Crystal & Symmetry & Case & Theory & Mean in-plane tensile surface stress [N/m] \\
\hline
(211) Cd2Au4Sr surface & I4/mmm & top layer Au, then Cd & r2SCAN meta-GGA & 0.3 \\
(100) Cr2CoSe4 surface & C2/m & top layer a half-occupied layer of Co, then Se & r2SCAN meta-GGA & 0.0 \\
(10-11) Sn3Te4 surface & R-3m & top layer Te, then Sn and Te & r2SCAN+rVV10 & 0.6 \\
UOSe & P4/nmm & (103) surface, ending in Se over U & r2SCAN meta-GGA & 1.2 \\
Cu2CdSiTe2S2 & C2 & (100) surface, ending in half a plane of Cu over Te & r2SCAN meta-GGA & 0.1 \\
Sc6S5 & C2/m & (001) surface, ending in half a plane of S over 3 Sc & r2SCAN meta-GGA & 1.4 \\
(11-24) Ag2Sr2SbP surface & P-6m2 & top layer Ag2Sr2SbP, then Ag2Sr2SbP & r2SCAN+rVV10 & 0.6 \\
(10-10) ZrNiAl-type AlPdY surface & - & top layer Y, then Pd & r2SCAN meta-GGA & 0.9 \\
(010) orthorhombic KCN surface & Pmmn & top layer KCN, then KCN & r2SCAN meta-GGA & 0.3 \\
(001) MgCu2GeTe4 surface & I-42m & top layer a half-occupied layer of Cu, then 2 Te & r2SCAN+rVV10 & 0.1 \\
(10-12) RhSrTeO6 surface & P-31c & top layer 4 O, then RhTe & r2SCAN meta-GGA & 0.9 \\
(10-11) hexagonal InNi3 surface & - & top layer 2 Ni, then NiIn & r2SCAN meta-GGA & 1.3 \\
(210) CrTaP surface & Pnma & top layer P, then Ta & r2SCAN meta-GGA & 1.5 \\
(010) OsTmB4 surface & Pbam & top layer 2 B, then Tm & r2SCAN meta-GGA & 2.3 \\
(0001) CuNiSb2 surface & P-3m1 & top layer a half-occupied layer of Cu, then Sb & r2SCAN meta-GGA & 1.7 \\
LaRuBN & P4/nmm & (110) surface, ending in half a plane of Ru over LaBN & r2SCAN meta-GGA & 1.9 \\